## trigonal PtSSe [P3m1]
r²SCAN+D3(BJ) results
remark: without LO-TO splitting
highest-frequency Γ mode without LO–TO splitting: 331 1/cm

## orthorhombic SnPb3C2Ge2 [Pmm2]
r²SCAN results
remark: without LO-TO splitting
highest-frequency Γ mode without LO–TO splitting: 462 1/cm

## rhombohedral Ra2LaSbO6 [R-3]
r²SCAN results
remark: doubtful; without LO-TO splitting
highest-frequency Γ mode without LO–TO splitting: 721 1/cm

## MnCuGa [P63/mmc], +1.6% biaxial strain in the (11-20) plane
r²SCAN results
remark: without LO-TO splitting
highest-frequency Γ mode without LO–TO splitting: 260 1/cm

## monoclinic SnSi3 [Cm], +3% biaxial strain in the (001) plane
HSE results
remark: without LO-TO splitting
highest-frequency Γ mode without LO–TO splitting: 472 1/cm

## rhombohedral LaAgNiZn [R3m]
vdW-DF results
remark: without LO-TO splitting
highest-frequency Γ mode without LO–TO splitting: 177 1/cm

## monoclinic Ga2TeS4 [C2/m]
PET-MAD-S 1.6+D3(BJ) (machine-learned potential) results
remark: without LO-TO splitting
highest-frequency Γ mode without LO–TO splitting: 406 1/cm

## Pb4SSe2Te [Cmmm]
DFT-LDA results
remark: without LO-TO splitting
highest-frequency Γ mode without LO–TO splitting: 172 1/cm